aqueous [BiCl5(H2O)]²⁻, octahedral, singlet / ωB97M-V/SMD//B3LYP-D4 with no outer waters / IAO-derived charge on the bismuth atom: 1.33 e / average Cl ligand charge (IAO): -0.68 e / aqua ligand charge (IAO): 0.09 e / IAO partial charge of the most positively charged hydrogen atom: 0.424 e
[BiF2(OH)(H2O)2] dissolved in water, distorted square pyramidal, singlet / ωB97M-V/SMD//B3LYP-D4 with no outer waters / IAO-derived charge on the bismuth atom: 1.82 e / average F ligand charge (IAO): -0.72 e / q_IAO(OH ligand): -0.57 e / ⟨q_IAO⟩ of the H₂O ligands: 0.09 e / IAO partial charge of the most positively charged hydrogen atom: 0.427 e
aqueous species BiF(H2O)7²⁺, dodecahedral, singlet / ωB97M-V/SMD//B3LYP-D4 with no outer waters / IAO-derived charge on the bismuth atom: 1.85 e / IAO charge q(F) of the ligand atom: -0.70 e / ⟨q_IAO⟩ of the H₂O ligands: 0.12 e / IAO partial charge of the most positively charged hydrogen atom: 0.433 e
aqueous [Bi(C2H3N3)(H2O)7]³⁺, square antiprismatic, singlet, ligand bound by 1 ring N, protonated at ring N; ligand, in any protonation state: 1,2,4-triazole / ωB97M-V/SMD//B3LYP-D4 with no outer waters / IAO-derived charge on the bismuth atom: 1.81 e / intrinsic atomic orbital charge on the 1,2,4-triazole ligand: 0.30 e / ⟨q_IAO⟩ of the H₂O ligands: 0.13 e / IAO partial charge of the most positively charged hydrogen atom: 0.434 e
[Bi(C3H4N2)(H2O)7]³⁺(aq), dodecahedral, singlet, ligand bound by 1 ring N, protonated at ring N; ligand, in any protonation state: imidazole / ωB97M-V/SMD//B3LYP-D4 with no outer waters / IAO-derived charge on the bismuth atom: 1.80 e / intrinsic atomic orbital charge on the imidazole ligand: 0.29 e / ⟨q_IAO⟩ of the H₂O ligands: 0.13 e / IAO partial charge of the most positively charged hydrogen atom: 0.435 e
[Bi(NH3)(H2O)7]³⁺(aq), dodecahedral, singlet / ωB97M-V/SMD//B3LYP-D4 with no outer waters / IAO-derived charge on the bismuth atom: 1.81 e / intrinsic atomic orbital charge on the ammonia ligand: 0.27 e / ⟨q_IAO⟩ of the H₂O ligands: 0.13 e / IAO partial charge of the most positively charged hydrogen atom: 0.435 e